We ran r2SCAN+D4 on YSiCl5 in No. 12 and found that its density is 2.28 g/cm³ and its energy above competing phases is 243 meV/atom. When cesium lithium tungstate in No. 159 is calculated with GGA-PBEsol, the density is 4.77 g/cm³. When Ca2CeO4 in No. 55 is calculated with r²SCAN, the density is 4.66 g/cm³, the energy above competing phases is 39 meV/atom and the cohesive energy is 6.18 eV/atom. When TiTe2 in P63mc is calculated with r2SCAN+D4, the density is 5.93 g/cm³, the energy above competing phases is 5 meV/atom and the states at Fermi level is 0.43 per eV per atom. When TiTe2 (P-3m1) is measured, the density is 6.24 g/cm³.